DFT results

SevenNet-0 (machine-learned potential) run on KNa2TlBrCl3 in No. 6, (001) plane strained biaxially by -1.5% finished: V/N = 28.6 Å3/atom
optB88-vdW run on ordered Mg0.75Cd0.25S0.75Se0.25 in No. 8 finished: harmonic mean of the directional hole effective masses = 0.607 m0
DFT-r2SCAN run on Pb4SnSe5 in No. 12 (remark: doubtful) finished: harmonic mean of the directional hole effective masses = 0.111 m0
DFT-r2SCAN run on NiYSe in No. 38 finished: V/N = 18.1 Å3/atom
DFT-HSE06 run on ordered TiGa0.5Al1.5 in No. 166 finished: computed band gap = 0.00 eV
DFT-r2SCAN run on Cs2MoOBr5 in No. 107 finished: net magnetic moment μ = 0.11 Bohr magnetons per atom
rev-vdW-DF2 run on ordered Sn0.5Ge0.5S0.25Se0.75 in No. 6, (001) plane strained biaxially by +1% finished: V/N = 26.3 Å3/atom
DFT-r2SCAN run on Ta2V3C2N3 in P3m1 finished: enthalpy of formation = -0.86 eV/atom
DFT-PBEsol run on CdAlSbS in No. 160 finished: lowest optical-branch frequency at the BZ center (negative for an imaginary mode) = 46.08 cm^-1
DFT-r2SCAN run on Mg2PdAg in No. 123 (remark: doubtful) finished: average DOS within approximately ±0.2 eV of the Fermi level = 0.326 states/eV per atom, mean Fermi speed = 9.336 10⁵ m/s
HSE06+BSE run on M'-LuTaO4, constrained to the InTaO4 lattice (remark: doubtful) finished: binding energy of the lowest zero-momentum exciton = 0.797 eV, lowest dipole-allowed exciton energy = 5.231 eV, index of refraction at 589 nm (excitons included) = 2.185
DFT-PBEsol run on Na6OTe2 in Fm-3m (remark: doubtful) finished: harmonic mean of the directional hole effective masses = 1.375 m0
WC run on KAgZnSeS in No. 2 finished: enthalpy of formation = -0.73 eV/atom
MACE-MPA-0 (machine-learned potential) run on Sc3AlO in No. 65 (remark: without LO-TO splitting) finished: highest-frequency Γ mode without LO–TO splitting = 432 cm^-1
DFT-r2SCAN run on SrTe in P63/mmc, +1.2% uniaxial strain along [11-20] finished: V/N = 38.4 Å3/atom
DFT-PBEsol run on GaGe2Bi in No. 122 finished: elastic stiffness constant C33 = 78.29 GPa, elastic stiffness constant C44 = 32.66 GPa, Poisson's ratio ν_H in the Hill approximation = 0.282, longitudinal sound velocity v_l (polycrystalline) = 3.659 km s⁻¹, transverse wave speed c_T in a polycrystalline solid = 2.017 km s⁻¹, θ_D from the mean sound velocity = 222.3 K
optB88-vdW run on NaAlSe2 in No. 140 finished: enthalpy of formation = -1.17 eV/atom
DFT-r2SCAN run on Ba4N2HI in No. 166, constrained to the Ba4N2HBr lattice finished: nearest-neighbor distance averaged over all atoms = 2.892 Å, mean bond length between the I site and its 6 nearest neighbours = 3.579 Å
DFT-r2SCAN run on MgZn2S3 in No. 119, 3 GPa finished: average lattice thermal conductivity at 300 K = 17.32 W/mK, lattice thermal conductivity perpendicular to the c axis at 300 K = 18.80 W/mK, average κ_L at 300 K (isotopically pure) = 18.07 W/mK
DFT-HSE06 run on CaSWO6 in No. 143 finished: enthalpy of formation = -2.03 eV/atom
MS0 run on CuSnO3 in Pmma finished: net magnetic moment μ = 0.20 Bohr magnetons per atom
DFT-r2SCAN run on PoO2 in No. 225, (001) plane strained biaxially by +2% finished: computed direct band gap = 2.800 eV
DFT-PBEsol run on LaPd4Zn in No. 65, (100) in-plane biaxial strain of -4.5%, no out-of-plane cell relaxation finished: average DOS within approximately ±0.2 eV of the Fermi level = 0.363 states/eV per atom, strain energy per atom = 82.21 meV per atom, mean in-plane normal stress in the tension-positive convention = -18.76 GPa
DFT-PBEsol run on monoclinic CaC2-III finished: lowest optical-branch frequency at the BZ center (negative for an imaginary mode) = 92.72 cm^-1, average electronic part of the relative permittivity = 4.088, isotropically averaged refractive index n(λ → ∞) = 2.022; vs experiment: CaC2 (tetragonal, I4/mmm): refractive index = 1.75 (at 589 nm, single value)
DFT-HSE06 run on Sc2N in No. 186, (11-20) in-plane biaxial strain of +3.6%, no out-of-plane cell relaxation finished: lowest optical-branch frequency at the BZ center (negative for an imaginary mode) = 52.28 cm^-1
DFT-r2SCAN run on MgAg2SnS4 in No. 111 finished: electron effective mass m* = 0.20 m0
DFT-r2SCAN run on AuBiS2 in No. 166, (0001) plane strained biaxially by +0.75% finished: a-axis length = 4.250 Å, lattice constant c = 22.15 Å, volumetric mass density = 6.758 g cm⁻³, nearest-neighbor distance averaged over all atoms = 2.412 Å, minimum distance from Bi to its nearest neighbors = 2.836 Å, maximum distance from Bi to its first-shell neighbors = 2.836 Å
PBEsol+SOC run on MgHfPtZn in No. 216, 5 GPa finished: V/N = 16.0 Å3/atom
HISS run on Cu3AuSn2 in P-3m1 finished: average DOS within approximately ±0.2 eV of the Fermi level = 0.238 states/eV per atom
HSEsol run on Ag2CdSiSe4 in No. 121 finished: computed band gap = 1.34 eV
r²SCAN+D3(BJ) run on Na2ThCl6 in No. 162 finished: V/N = 28.4 Å3/atom
DFT (LDA) run on RbTl2NbSe4 in No. 121, 3 GPa finished: computed band gap = 1.63 eV